First-principles data

Within r²SCAN+rVV10, C₆H₁₃Cl₂CoN₅O₄ (space group P1̄) is found to have an electron effective mass of 14.00 mₑ.

CrKO₇V₂ (space group P2/c) was studied in r²SCAN+U, where its μ_0M equals 0.26 T.

Ca₃PtSr (space group C2) was studied in r²SCAN, where its N_4d(E_F) of Sr in states/(eV·Sr atom) equals 0.59, its N_3d(E_F) of Ca in states/(eV·Ca atom) equals 0.38 and its N_5d(E_F) of Pt in states/(eV·Pt atom) equals 0.064.

CdC₇H₂O₆·3H₂O (space group P1) was studied in r²SCAN, where its stiffness matrix element C44 equals 20.8 GPa, its stiffness matrix element C55 equals 15.9 GPa, its stiffness matrix element C66 equals 22.3 GPa, its stiffness matrix element C14 equals 2.1 GPa, its stiffness matrix element C15 equals 5.2 GPa and its stiffness matrix element C16 equals -23.1 GPa.